Al2NP (Cm); PET-OMAD-S (machine-learned potential); bulk modulus K: 111 GPa
orthorhombic Ga3P2As (F222, no. 22); MACE-MPA-0 (machine-learned potential); volume per atom: 21.8 Å3/atom
tetragonal Sr2HfSnO6 (strontium hafnium tin oxide) (P4/mmm, no. 123); PBEsol; volume per atom: 13.6 Å3/atom
orthorhombic W2Co intermetallic (Fmmm, no. 69), on the lattice of Fe2Co; r2SCAN; DOS near E_F (about ±0.2 eV): 0.648 states/eV per atom; ⟨v_F⟩: 5.225 10⁵ m/s
cubic ZnO (zinc oxide) (F-43m, no. 216); PET-OMat-S (machine-learned potential); isotropic aggregate V_P: 5.795 km/s; polycrystalline transverse sound velocity: 2.750 km/s; Debye temperature (elastic): 397.9 K; vs lab value: ZnO (P63mc): longitudinal speed of sound 6340 m/s, transverse speed of sound 2.945 km/s (300 K), Debye temperature 416 K
orthorhombic HfZr2TiN4 (hafnium zirconium titanium nitride) (Pmm2, no. 25), -1.5% uniaxial strain along [100]; PBE; DOS near E_F (about ±0.2 eV): 0.371 states/eV per atom; ΔE vs. the undeformed cell: 2.798 meV/atom; axial stress under uniaxial loading (tensile positive): -5.232 GPa
antiperovskite La3InN (Pm-3m, no. 221), -3% biaxial strain in the (001) plane, other dimensions held; LDA; DOS near E_F (about ±0.2 eV): 0.515 states/eV per atom
monoclinic PtPdNi2Si4 (platinum palladium nickel silicide) (Pm, no. 6), +2% biaxial strain in the (010) plane; LDA; longest Pd bond length in the first coordination shell: 2.859 angstrom; relative change in the (010) interplanar spacing: -2.536 %
trigonal B2NP (P3m1, no. 156); r2SCAN; E_f: -0.32 eV per atom
tetragonal MnPtAgPb intermetallic (P4/nmm, no. 129); PBEsol; volume per atom: 17.9 Å3/atom
monoclinic SnGe3S4 (Pm, no. 6), on the lattice of SnGe3Se4; r2SCAN (remark: doubtful); reciprocal of the direction-averaged inverse hole effective mass: 0.688 m₀
rhombohedral WCuAl10 intermetallic (R-3, no. 148); PET-OMat-S (machine-learned potential); bulk modulus K: 103 GPa